GGA-PBEsol run on SrPdS2O (Cmcm) finished: V/N = 18.1 Å³ per atom
r²SCAN run on monoclinic Ba2BiTaO6, uniaxial strain ε = +0.75% along [001] finished: strong-absorption onset (α = 10 μm⁻¹) = 3.645 eV, optical reflectivity at a wavelength of 589 nm = 16.73 %, 589 nm refractive index = 2.385, Im(ñ) at 589 nm = 0.000, 193 nm refractive index = 1.892, Im(ñ) at 193 nm = 1.520